PBE predicts that a two-dimensional (2D) nanosheet of SnTiS2Se2 (on the lattice of HfSnS2Se2) has a mean nearest-neighbour (NN) spacing of 2.542 Å, a thickness between the outermost atoms of 3.111 Å and a mean Ti-site bond distance (CN = 6) of 2.569 Å.
PBE predicts that MgPtO2 [R-3m] (+3% uniaxial strain along [11-20], other dimensions held) has a mean nearest-neighbour (NN) spacing of 1.971 Å, a shortest Pt nearest-neighbour distance of 1.943 Å and a longest Pt bond length in the first coordination shell of 1.943 Å.
PBEsol predicts that AuAgSn3 [C2] (+2.4% shear strain between [001] and [010]) has a mean nearest-neighbour (NN) spacing of 2.763 Å, a shortest Ag nearest-neighbour distance of 2.773 Å and a longest Ag bond length in the first coordination shell of 3.132 Å.
PBEsol predicts that SnGeO4 [P-421m] (+3% shear strain between [001] and [110]) has a mean nearest-neighbour (NN) spacing of 1.925 Å, a shortest O nearest-neighbour distance of 1.884 Å and a longest O bond length in the first coordination shell of 2.080 Å.
PBEsol gives TiSi2O6 [C2, no. 5] (+1.6% biaxial strain in the (001) plane, other dimensions held) a mean nearest-neighbour (NN) spacing of 1.648 Å, a shortest Si nearest-neighbour distance of 1.627 Å and a longest Si bond length in the first coordination shell of 1.632 Å.
PBE gives Ta2C [P-31m, no. 162] (on the lattice of W2C) a mean nearest-neighbour (NN) spacing of 2.120 Å and a mean Ta-site bond distance (CN = 3) of 2.122 Å.
PBE gives BaTiO2S [Pm] (-2.4% uniaxial strain along [010], other dimensions held) a mean nearest-neighbour (NN) spacing of 2.107 Å, a shortest O nearest-neighbour distance of 1.743 Å and a longest O bond length in the first coordination shell of 1.931 Å.
PBE gives a two-dimensional (2D) nanosheet of InSbTe3 (-2% uniaxial strain along a shortest lattice vector) (remark: doubtful: the cells may differ in a second way, such as a distortion that only some of them made, so their differences needn't come from the stated change) a mean nearest-neighbour (NN) spacing of 2.944 Å, a thickness between the outermost atoms of 7.223 Å, a shortest In nearest-neighbour distance of 2.875 Å, a longest In bond length in the first coordination shell of 3.810 Å and an in-plane lateral strain of 2.630 %.
PBE+D3(BJ) gives TaMo3S8 [P-6m2, no. 187] (on the lattice of Mo3VS8) a mean nearest-neighbour (NN) spacing of 2.407 Å and a mean Ta-site bond distance (CN = 6) of 2.435 Å.
PBE gives CoMnLi2P2 [P-4m2, no. 115] (+1% biaxial strain in the (001) plane, other dimensions held) a mean nearest-neighbour (NN) spacing of 2.365 Å, a shortest Li nearest-neighbour distance of 2.636 Å and a longest Li bond length in the first coordination shell of 2.771 Å.
PBEsol gives EuIn2Si2 [P4mm] (+2.4% uniaxial strain along [001], other dimensions held) a mean nearest-neighbour (NN) spacing of 2.815 Å, a shortest Si nearest-neighbour distance of 2.696 Å and a longest Si bond length in the first coordination shell of 3.181 Å.
PBEsol predicts that HgTe [F-43m, no. 216] (+4.5% shear strain between [110] and [001]) has a mean nearest-neighbour (NN) spacing of 2.811 Å, a shortest Te nearest-neighbour distance of 2.811 Å and a longest Te bond length in the first coordination shell of 2.828 Å.
PBEsol predicts that hexagonal-diamond Ge [P6_3/mmc, no. 194] (+1.5% biaxial strain in the (0001) plane, other dimensions held) has a mean nearest-neighbour (NN) spacing of 2.485 Å, a shortest Ge nearest-neighbour distance of 2.485 Å and a longest Ge bond length in the first coordination shell of 2.487 Å.
PBEsol gives a two-dimensional (2D) nanosheet of Nb2CO2 (+1% biaxial strain in its plane) a mean nearest-neighbour (NN) spacing of 2.111 Å, a thickness between the outermost atoms of 4.572 Å, a shortest Nb nearest-neighbour distance of 2.089 Å and a longest Nb bond length in the first coordination shell of 2.195 Å.
LDA predicts that In6N2As3Sb [P3m1] (-3% uniaxial strain along [11-20], other dimensions held) has a mean nearest-neighbour (NN) spacing of 2.372 Å, a shortest In nearest-neighbour distance of 2.113 Å and a longest In bond length in the first coordination shell of 2.601 Å.
PBE gives NbV2TiO8 [Cmm2, no. 35] (+4.5% shear strain between [001] and [100]) a mean nearest-neighbour (NN) spacing of 1.915 Å, a shortest Ti nearest-neighbour distance of 1.910 Å and a longest Ti bond length in the first coordination shell of 2.140 Å.